First-principles data

PBEsol+DMFT run on MnCu3Al6 (space group P3m1), Hg atom occupying an Al lattice site (site 3 of 6), 1 of 24 replaced finished: largest lasting moment of a d shell in the paramagnet = 1.372 μB, largest instantaneous moment of a d shell = 2.259 μB
MS-PBEl run on Sn2O3, sheet finished: electron affinity = 3.19 eV
r2SCAN+SOC run on Cs4TlBi3 (space group Pmm2), neutral F at an interstitial site, 32-atom supercell, referenced to the pure elements finished: defect formation energy = -4.62 eV
r2SCAN run on (110)-oriented WCrB2 surface (space group I41md), film thickness 5.3 Å finished: mean distance to the nearest neighbour = 1.993 Å, distance between the film's outermost nuclei = 4.401 Å, shortest distance between two atoms = 1.753 Å
r2SCAN+D3(BJ)-ATM run on Na2CdSnCl6 (space group R3), Se atom occupying a Cl lattice site (site 1 of 2), 1 of 24 replaced (remark: doubtful: it includes the strain energy of another functional's geometry) finished: substitution energy = 2.49 eV
PBEsol run on Ta2MoN3 (space group P-6m2) finished: lowest optical phonon at the zone centre (negative if imaginary) = 121.3 cm⁻¹
r2SCAN run on Sr2NiZn2P3 (space group P63/mmc), Zr substituting for Sr, 1 in 12 finished: lattice constant a = 4.008 Å, lattice constant c = 22.79 Å, mean distance from the doped site to its 12 nearest neighbours = 3.107 Å, change in volume per atom = -1.727 %
MACE-MPA-0 (machine-learned potential) run on (100)-oriented CsTl2NbTe4 surface (space group I-42m), film thickness 8.2 Å finished: surface energy = 0.10 J/m2
HSE06 run on AuSbTe (space group C2/c) finished: calculated widest gap near the Fermi level = 0.791 eV, calculated gap between filled and empty levels = 0.791 eV
r2SCAN+D3(BJ)-ATM run on Hg3ZnTe4 (space group I-42m), (100) surface, 16.0 Å film finished: electron affinity = 4.33 eV
HSE06 run on Ti2TaMoSi4 (space group Pmm2) finished: density of states within about 0.4 eV of the Fermi level = 0.341 states/eV per atom
PBEsol run on MnPt3 (space group P63/mmc), Cr atom occupying a Mn lattice site, 25% Cr doping finished: lattice constant a = 5.462 Å, lattice constant c = 4.489 Å, mean distance from the doped site to its 12 nearest neighbours = 2.728 Å, change in volume per atom = -0.598 %
HSE06 run on Al2TaNbO8 (space group C2), neutral Ta-on-Al antisite (site 1 of 2), 24-atom cell (remark: doubtful: the moment doesn't fit the electron count, so bands are partly filled on this k-mesh) finished: calculated widest gap near the Fermi level = 3.014 eV, calculated gap between filled and empty levels = 0.000 eV, net spin moment of the cell = 1 μB, largest spin moment on one atom = 0.788 μB
LAK run on Sc2BiSbTe6, two-dimensional (2D) nanosheet (remark: doubtful) finished: electron affinity = 4.69 eV
LDA run on CoAg2Cu3 (space group P-3m1) finished: density of states within about 0.2 eV of the Fermi level = 0.577 states/eV per atom, spin polarisation near the Fermi level = -45.89 %, largest spin moment on one atom = 1.504 μB
HSE06 run on Y2Ir3Ga (space group R-3m) finished: density of states within about 0.4 eV of the Fermi level = 0.463 states/eV per atom